Calculated properties

Formula & Space group & Method & Result & experiment \\
\hline
LiZn₂CoMn₂O₈ & No. 20 & r2SCAN+U & calculated Eg^dir 1.80 eV & - \\
AgTiNbO₅ & No. 12 & r2SCAN meta-GGA & calculated Eg^dir 2.30 eV & - \\
KNa₂Sb & No. 225 & HSEsol & calculated Eg^dir 1.45 eV; calculated band gap with SOC 1.26 eV; ρ_calc 3.06 g cm⁻³; ΔE vs. competing phases -7 meV per atom & band gap 1.0 eV (cubic, p-type photocathode) \\
ordered Ba₀.₅Ca₀.₅S & No. 194 & r2SCAN meta-GGA & calculated Eg^dir 2.67 eV & - \\
YRhOsS₅ & No. 12 & r2SCAN+rVV10 & calculated Eg^dir 0.56 eV & - \\
Fe3GaO6 & Pna21 & r2SCAN+U & calculated Eg^dir 2.54 eV & - \\
YCuTeS & No. 156 & HSE06 hybrid DFT & calculated Eg^dir 2.50 eV; calculated band gap with SOC 1.47 eV & - \\
NiSO3·5H2O & P1 & HSE06 hybrid DFT & calculated Eg^dir 4.86 eV & - \\
silver indium sulfide (AgInS₂) & No. 160 & r2SCAN meta-GGA & calculated Eg^dir 1.28 eV & AgInS2 (chalcopyrite, I-42d): band gap 1.87 eV (direct) \\
vanadium(II) phosphate (V₃(PO₄)₂) & No. 64 & r2SCAN+U & calculated Eg^dir 2.67 eV & - \\
PtO(NO₃)₂ & No. 14 & HSE06+D3 & calculated Eg^dir 3.23 eV; ρ_calc 4.49 g cm⁻³ & - \\
K2CaSc2Te5 & R3m & HSE06 hybrid DFT & calculated Eg^dir 1.34 eV; calculated band gap with SOC 0.65 eV & - \\